α-cristobalite SiO2(101) with 4.9 single silanols per nm², reaction O-BH2* + NH3 → O-BH(NH2)* + H2 (co-reactant's ligand exchange; following O-H* + BH3 → O-BH2* + H2; the grafted B is bonded to one O of the surface), 1.63 nm² cell | HSE06-D3(BJ)//r2SCAN+rVV10 | calculated gap of the thin slab with its surface states (before the step): 7.10 eV | highest occupied level of the slab (before the step, relative to vacuum): -8.51 eV | lowest unoccupied level of the slab (before the step, relative to vacuum): -1.41 eV | calculated gap of the thin slab with its surface states (at the transition state): 6.74 eV | calculated gap of the thin slab with its surface states (after the step, with any gaseous product gone): 7.19 eV | highest occupied level of the slab (after the step, with any gaseous product gone, relative to vacuum): -8.29 eV
Br/Si(100)-(2×1) with Br-Si-Si-Br dimers, etch step (*Si)2SiBr2 + F2(g) → (*Si)SiBr2F + *SiF (F2 breaking the Si-Si back bond; once the site has reacted with 1 Br2), 1.18 nm² cell | HSE06-D3(BJ)//r2SCAN+rVV10 (remark: includes the strain of a crowded layer; its k-points omit Γ, so the gap may be too wide; one ligand starts as a bridge to another atom; other bonds change too) | calculated gap of the thin slab with its surface states (after the step, with any gaseous product gone): 2.08 eV | highest occupied level of the slab (after the step, with any gaseous product gone, relative to vacuum): -6.28 eV | lowest unoccupied level of the slab (after the step, with any gaseous product gone, relative to vacuum): -4.20 eV
F/Ge(100)-(2×1) with F-Ge-Ge-F dimers, etch step (*Ge)2(*GeF)GeF + Cl2(g) → (*Ge)2GeClF + *GeClF (Cl2 breaking the Ge-Ge dimer bond), 1.28 nm² cell | HSE06-D3(BJ)//r2SCAN+rVV10 (remark: a state is metallic, and so sensitive to the k-mesh; its electronic state is in doubt; its k-points omit Γ, so the gap may be too wide) | calculated gap of the thin slab with its surface states (at the transition state): 0.04 eV